Q: What does rev-vdW-DF2 give for an ordered monolayer of the phosphonic acid C11H23O3P (R-PO(OH)2 → RPO3H* + H*, R = undec-10-enyl, H* on a surface anion) on bare monoclinic HfO₂(001) substrate (3.79 × 10¹⁴ molecules/cm², 1 per cell) (remark: not checked against measurements; the surface may rebuild to a lower form; includes a rearrangement of the surface)?
A: The reaction energy per molecule (from the uncoated surface and the gas, negative if favourable) is -4.22 eV and the reaction energy per area (from the uncoated surface and the gas, negative if favourable) is -16.0 eV/nm².

Task: estimate the r2SCAN+rVV10 on rev-vdW-DF2 geometries result for an ordered monolayer of the phosphonic acid C7H9O3P (R-PO(OH)2 → RPO3H* + H*, R = benzyl, H* on a surface anion) on bare AlN(10-10) (3.24 molecules per nm², 1 per cell) (remark: not checked against measurements; protons moved, so the layer isn't quite the equation's product).
Answer: reaction energy per molecule (from the uncoated surface and the gas, negative if favourable) -7.35 eV

Task: estimate the optB88-vdW on rev-vdW-DF2 geometries result for an ordered monolayer of the alcohol C18H38O (R-OH → RO* + H*, R = octadecyl, H* on a surface anion) on bare tetragonal SrTiO3(001), TiO2-ended (4.95 molecules per nm², 3 per cell) (remark: not checked against measurements; protons moved, so the layer isn't quite the equation's product).
Answer: reaction energy per molecule (from the uncoated surface and the gas, negative if favourable) -3.49 eV

Task: estimate the BEEF-vdW on rev-vdW-DF2 geometries result for an ordered monolayer of the sulfonic acid C4H10O3S (R-SO3H → RSO3* + ½ H2, R = butyl) on bare Cu(100) substrate (5.26 × 10¹⁴ molecules/cm², 2 per cell) (remark: not checked against measurements).
Answer: reaction energy per molecule (from the uncoated surface and the gas, negative if favourable) -0.97 eV and work function of the uncoated surface 4.74 eV

Q: What does optB88-vdW on rev-vdW-DF2 geometries give for an ordered monolayer of the carboxylic acid C7H6O2 (R-COOH → RCOO* + H*, R = phenyl, H* on a surface anion) on bare ZnO(101̄0) in the wurtzite structure (2.39 × 10¹⁴ molecules/cm², 2 per cell) (remark: not checked against measurements)?
A: The reaction energy per molecule (from the uncoated surface and the gas, negative if favourable) is -2.83 eV.

Q: What does r2SCAN+rVV10 on rev-vdW-DF2 geometries give for an ordered monolayer of the sulfonic acid C18H38O3S (R-SO3H → RSO3* + ½ H2, R = octadecyl) on bare Ir(111) substrate (3.93 × 10¹⁴ molecules/cm², 1 per cell) (remark: not checked against measurements; a thicker slab probably binds a little more strongly)?
A: The reaction energy per molecule (from the uncoated surface and the gas, negative if favourable) is -2.67 eV.

Q: What does optB88-vdW on rev-vdW-DF2 geometries give for an ordered monolayer of the carboxylic acid C5H10O2 (R-COOH → RCOO* + ½ H2, R = butyl) on bare Al(111) (4.15 molecules per nm², 2 per cell) (remark: not checked against measurements; a thicker slab binds a little more weakly)?
A: The reaction energy per molecule (from the uncoated surface and the gas, negative if favourable) is -2.29 eV.

Task: estimate the rev-vdW-DF2 result for an ordered monolayer of the carboxylic acid C7H5F9O2 (R-COOH → RCOO* + ½ H2, R = 1H,1H,2H,2H-perfluorohexyl) on clean RuAl(110) (3.19 × 10¹⁴ molecules/cm², 2 per cell) (remark: not checked against measurements; r2SCAN+rVV10's magnetism here may be an artefact).
Answer: reaction energy per molecule (from the uncoated surface and the gas, negative if favourable) -1.70 eV, reaction energy per area (from the uncoated surface and the gas, negative if favourable) -5.4 eV/nm² and work function of the uncoated surface 4.96 eV

Q: What does rev-vdW-DF2 give for an ordered monolayer of the phosphonic acid C7H9O3P (R-PO(OH)2 → RPO3H* + ½ H2, R = benzyl) on bare Pt(111) (5 molecules per nm², 2 per cell) (remark: not checked against measurements)?
A: The reaction energy per molecule (from the uncoated surface and the gas, negative if favourable) is -0.91 eV, the reaction energy per area (from the uncoated surface and the gas, negative if favourable) is -4.5 eV/nm² and the work function of the uncoated surface is 5.97 eV.

Task: estimate the optB88-vdW on rev-vdW-DF2 geometries result for an ordered monolayer of the carboxylic acid C7H5F9O2 (R-COOH → RCOO* + H*, R = 1H,1H,2H,2H-perfluorohexyl, H* on a surface anion) on bare anatase TiO2(101) (2.07 molecules per nm², 2 per cell) (remark: not checked against measurements).
Answer: reaction energy per molecule (from the uncoated surface and the gas, negative if favourable) -2.11 eV

Task: estimate the BEEF-vdW on rev-vdW-DF2 geometries result for an ordered monolayer of the carboxylic acid C7HF5O2 (R-COOH → RCOO* + H*, R = pentafluorophenyl, H* on a surface anion) on clean GaN(101̄0) (4.06 × 10¹⁴ molecules/cm², 2 per cell) (remark: not checked against measurements).
Answer: reaction energy per molecule (from the uncoated surface and the gas, negative if favourable) -3.37 eV

Q: What does optB88-vdW on rev-vdW-DF2 geometries give for an ordered monolayer of the phosphonic acid C6H7O3P (R-PO(OH)2 → RPO3H* + ½ H2, R = phenyl) on clean TiC(100) (3.57 × 10¹⁴ molecules/cm², 1 per cell) (remark: not checked against measurements)?
A: The reaction energy per molecule (from the uncoated surface and the gas, negative if favourable) is -2.44 eV.